First-principles data

Q: What does HSE06 give for NaMnCl3 [R-3] (+1.5% biaxial strain in the (11-20) plane)?
A: The largest on-site spin moment is 4.628 μ_B, the energy relative to the unstrained structure is 1.457 meV atom⁻¹ and the average of the two in-plane principal stresses (tension taken as positive) is 0.639 GPa.

Q: What does HSE06 give for rhombohedral Pd3PtSr2 [R-3m] (biaxially strained by -1.6% in the (10-10) plane)?
A: The electronic DOS in a window of about ±0.2 eV centered on the Fermi energy is 0.301 states/eV per atom, the energy relative to the unstrained structure is 5.335 meV atom⁻¹ and the average of the two in-plane principal stresses (tension taken as positive) is -2.610 GPa.

Task: estimate the PBEsol result for rhombohedral SnY2N [R-3m].
Answer: incompressibility 100 GPa

Q: What does SevenNet-0+D3(BJ) (machine-learned potential) give for chalcopyrite SnZnSb2 (biaxially strained by +1.5% in the (110) plane)?
A: The lowest zone-center optical phonon frequency (negative if imaginary) is 41.40 1/cm.

Task: estimate the WC result for monoclinic Cd2Ca2Sr2As2SbP [Cm] (remark: doubtful: it includes the strain energy of another functional's geometry).
Answer: mixing energy relative to SrCaCdAsSb and SrCaCdAsP in the Cmc21 structure 13.20 meV atom⁻¹

Task: estimate the PBEsol result for Ca2Mn2Rh2As3P [C2] (remark: doubtful: it relaxed to a cell whose proportions differ from the given one's by over 8%).
Answer: ΔEf -0.74 eV atom⁻¹

Q: What does LDA give for monoclinic BiAg2AsO6 [C2] (-1.2% [100] uniaxial strain)?
A: The energy relative to the unstrained structure is 0.837 meV atom⁻¹ and the applied uniaxial stress (σ > 0 for tension) is -1.674 GPa.

Task: estimate the HSE06 result for cubic TaTl3S4 [I-43m].
Answer: ΔEf -0.74 eV atom⁻¹

Q: What does r2SCAN+SOC give for rhombohedral CaSrS2 [R-3m]?
A: The calculated min. direct gap is 3.453 eV.

Q: What does PBEsol give for rhombohedral Al2Ca3Te6 [R3] (biaxially strained by -1% in the (0001) plane) (remark: without LO-TO splitting)?
A: The top zone-centre optical mode is 329 1/cm.

Task: estimate the r2SCAN+SOC result for monoclinic AlScYN3 [C2/m].
Answer: V/N 11.5 A^3/atom

Q: What does PET-OMAD-S (machine-learned potential) give for monoclinic ZnMg3O4 [C2/m] (biaxially strained by +1.5% in the (100) plane)?
A: The V/N is 9.7 A^3/atom.